Computed values

HSE predicts that Mg on Hf's site next to Zr on Hf's site in monoclinic HfO2 (P21/c) (charge -1, spin 1/2, about C1 symmetry, nucleus: Mg with 6 O at 2.02 to 2.24 Å, part of the defect, 2.17 Å from the atom with the most spin) (remark: this charge is never the stable one) has a quadrupole coupling eQVzz/h of ²⁵Mg of 4.69 MHz, a field-gradient asymmetry η of 0.15, a net spin on the atom (in its Voronoi cell) of -0.004 electrons, a net s spin on the atom (in its PAW sphere) of -0.001 electrons and a net p spin on the atom (in its PAW sphere) of -0.001 electrons. r2SCAN on HSE06 geometries predicts that a Mg–O defect pair (Mg_Si–O_i) in 4H-SiC (4H polytype, charge -1, spin 1/2, on the quasi-cubic site of Si, about Cs symmetry, nucleus: Mg with 1 O at 1.94 Å and 4 C at 2.05 to 2.34 Å, part of the defect, 2.34 Å from the atom with the most spin) has a quadrupole coupling eQVzz/h of ²⁵Mg of 19.1 MHz and a net spin on the atom (in its Voronoi cell) of 0.018 electrons.